Simulation summary

FeCoB (space group Ima2), (010) surface, 10.0 Å film | DFT-PBEsol | magnetic moment: 1.01 μB/atom